Calculated properties

[PBEsol+SOC] FeNi5 in P-62m, hexagonal: magnetic moment per atom = 0.96 Bohr magnetons per atom